| Compound | Symmetry | Theory | Remark | Formation energy [eV per atom] |
|---|---|---|---|---|
| Mo4Al3SiGe4 | Imm2 | r2SCAN+rVV10 | - | -0.23 |
| CoMnNi2Pt2 | P2/m | SevenNet-0 (machine-learned potential) | - | -0.07 |
| CuAgZn4Al2Se8 | Cm | DFT (PBEsol) | - | -0.58 |
| Cu2Hf3PtZn3 | P-62m | DFT (PBEsol) | - | -0.39 |
| CoPtSi2 | P21 | DFT (r2SCAN) | - | -0.35 |
| HgMgSe2Te2Zn2 | P1 | DFT-LDA | - | -0.55 |
| NbPd8Ti2 | C2/m | hybrid DFT (HSE06) | doubtful: it includes the strain energy of another functional's geometry | -0.66 |
| Co2MgNb | P4/mmm | DFT (r2SCAN) | doubtful: it includes the strain energy of another functional's geometry | -0.03 |